DFT results

rVV10 gives PuRh2Si2 (I4/mmm) (remark: not the ground state) a DOS within ~0.2 eV of E_F of 1.187 states/eV per atom, a spin polarization around the Fermi energy of 63.01 % and a largest local magnetic moment (spin contribution) of 5.007 μB.
GGA-PBEsol predicts that Bi2P2Ti3Zr (P-6m2) (P3m1-type order, 23% pairs of dissimilar atoms) has a bulk elastic modulus of 114 GPa.
HSE gives Li2MoSe4 (Fd-3m) a formation energy from the elements of -0.65 eV/atom.
r2SCAN-L gives Au4CaMg (F-43m) a formation energy from the elements of -0.44 eV/atom.